DFT-r2SCAN predicts that trigonal Tl5Si2 (space group P-3m1, no. 164) has a net spin moment of 0.00 μB per atom.

DFT-HSE06 predicts that Ba2SrCaV2W2O12 (space group R-3) has a computed band-gap energy of 1.29 eV.

DFT-r2SCAN predicts that Sr3LaScN4 (space group P21/c) has a calculated density of 4.80 g/cm^3, a formation energy with respect to competing phases of 42 meV atom⁻¹ and an atomization energy per atom of 4.77 eV per atom.

DFT-r2SCAN gives Be3N2 (space group Pmma) an E_form of -1.15 eV per atom. Measurements on Be3N2 (Ia-3) find a formation enthalpy of -569 kJ/mol (298 K).

DFT-r2SCAN predicts that CoPdZn2 (space group Fm-3m) has a K0 of 141 GPa.

DFT-r2SCAN predicts that monoclinic RbN (space group C2/m, no. 12) has a volume of 38.3 Å³/atom.

DFT-r2SCAN predicts that trigonal ZrO2 (space group P3, no. 143) has an E_form of -3.57 eV per atom. Experimentally, ZrO2 (monoclinic, P21/c) has a formation enthalpy of -1101 kJ/mol.

HSE06 with spin-orbit coupling gives orthorhombic ZnGa2Sb2Te (space group Imm2, no. 44) a computed band-gap energy of 0.93 eV.

r2SCAN+rVV10 predicts that Sn3S5 (space group Cc) has a calculated density of 3.89 g/cm^3, a formation energy with respect to competing phases of 152 meV atom⁻¹ and an atomization energy per atom of 3.59 eV per atom.

diffusion Monte Carlo on cohesion (with LDA's fixed nodes, against r2SCAN) predicts that monoclinic BaB5O7N (space group P21, no. 4) has a ΔE_coh (DMC − DFT) of 0.02 eV per atom.

r2SCAN+U+rVV10 gives monoclinic MnGeTeO6 (space group P21, no. 4) a net spin moment of 0.00 μB per atom.

r2SCAN+rVV10 predicts that BiPtS3 (space group P3) has an E_form of -0.40 eV per atom.

r2SCAN+rVV10 gives monoclinic Zn3AlAs3 (space group P2/m, no. 10) a calculated density of 5.10 g/cm^3, a formation energy with respect to competing phases of 56 meV atom⁻¹ and an atomization energy per atom of 2.83 eV per atom.

DFT-r2SCAN gives Gd2Mg2O5 (space group P-3m1) a calculated density of 6.29 g/cm^3, a formation energy with respect to competing phases of 80 meV atom⁻¹ and an atomization energy per atom of 6.16 eV per atom.

the free ion's multiplets predicts that rhombohedral RbEuS2 (space group R-3m, no. 166) has an effective paramagnetic moment μ_eff of the isolated f-electron ion at room temperature of 3.1 μ_B.

r2SCAN with spin-orbit coupling predicts that Na2Mg3Pb2 (space group Ibam) has a signed inversion gap at the r2SCAN level (positive if normal, negative if inverted) of -0.42 eV.